Computed values

We ran r2SCAN+U on Mg4VO5 in R-3m, rhombohedral and found that its energy relative to the most stable decomposition products is 0 meV/atom.